## Cs4Cu2Cd5S8 (space group C2)
HSE06 results
computed minimum direct band gap: 3.20 eV

## CuGeSiBAs4 (space group I-4)
HSE06 results
computed minimum direct band gap: 0.55 eV
density: 5.17 g cm⁻³
energy above the convex hull of competing phases: 75 meV per atom

## Al3In2As5 (space group I-4m2)
r2SCANh results
computed minimum direct band gap: 1.80 eV
density: 4.58 g cm⁻³

## CsTa3O8 (space group Cmcm)
HSE06 results
computed minimum direct band gap: 4.90 eV
computed band gap with SOC: 4.77 eV
density: 6.74 g cm⁻³
energy above the convex hull of competing phases: 18 meV per atom